Crystal  Space group  Case  Method  Remark  Result  expt.
PdNb2S6  C2/m  W substituting for Nb, 1 in 6  HSE06+D3(BJ)  -  density of states within about 0.4 eV of the Fermi energy 0.117 states/eV per atom  -
In2AlGaSSe3  #6  -  DFT-LDA  doubtful: it includes the strain energy of another functional's geometry  formation energy -0.60 eV/atom  -
CaZr2TeO8  #65  -  GGA-PBEsol  -  compression modulus 176 GPa  -
ScMnRuSi2  I-4m2  (100) surface, 5.8 Å film  HSE06 hybrid DFT  -  density of states within about 0.2 eV of the Fermi energy 0.273 states/eV per atom; spin polarization near the Fermi level 2.91 %; maximum local spin moment 3.992 μB  -
ScFeZn4  #216  V(Sc)^{×}, periodic cell with 24 atoms  HSE06 hybrid DFT  -  density of states within about 0.4 eV of the Fermi energy 0.227 states/eV per atom; spin polarization near the Fermi level -29.63 %; total spin magnetic moment of the cell 7.313 μB; maximum local spin moment 2.963 μB  -
Rh2CoSe6  -  (100) surface slab, roughly 9 angstroms thick, using the ordered phase's crystallographic axes, outermost selenium atoms replaced by tellurium  GGA-PBEsol  -  ⟨dNN⟩ 2.419 Å; vertical distance between the top and bottom atoms 8.047 Å; nearest-neighbour separation between a substitutional atom and the host film 2.554 Å  -
Pt4Al5In  #8  -  r2SCAN meta-GGA  -  mean In–neighbor distance (6 nearest neighbors) 2.758 Å; mean Al–neighbor distance (6 nearest neighbors) 2.647 Å  -
NaCl-type SnTe  -  Ca(Sn), substituted fraction x = 1/16  LMBJ  -  calculated widest band gap in the vicinity of the Fermi level 0.287 eV; calculated electronic gap between occupied and empty levels 0.287 eV  undoped SnTe (Fm-3m): band gap = 0.18 eV
TaNb2W8  #12  (0 0 1) face, thickness t = 20.6 Å  r2SCAN meta-GGA  -  ⟨dNN⟩ 2.716 Å; film thickness measured between the outermost atomic centers 19.63 Å; shortest interatomic distance d_min 2.566 Å  -
BaCu2Se2  #164  (11-20) face, thickness t = 10.4 Å  DFT-LDA  -  electron affinity (EA) 3.02 eV  -
ScHf2Pt2  #127  Ti(Sc), substituted fraction x = 1/6  DFT-LDA  doubtful: it includes the strain energy of another functional's geometry  substitution energy E_sub 0.55 eV  -
AgAl  #227  (0 0 1) face, thickness t = 10.0 Å  LDA (VWN)  doubtful  density of states within about 0.2 eV of the Fermi energy 0.395 states/eV per atom  -
V2TiMoO8  #35  F(O) (site 3 of 4), substituted fraction x = 1/16  r2SCAN meta-GGA  -  lattice parameter a 6.561 Å; unit-cell parameter b 6.527 Å; unit-cell parameter c 5.873 Å; ⟨d⟩ from the doped site to its 3 NNs 2.106 Å; relative change in volume per atom 1.153 %  -
V5Se4  #87  (1 1 0) face, thickness t = 6.5 Å  r2SCAN meta-GGA  doubtful  net magnetic moment μ 0.51 μB per atom  -
Ta4IrCo  #124  -  r2SCAN-L  doubtful: it includes the strain energy of another functional's geometry  formation energy -0.30 eV/atom  -
MgBe2N2  #164  (10-11) face, thickness t = 13.6 Å  WC  -  E_vac − E_VBM 4.05 eV  -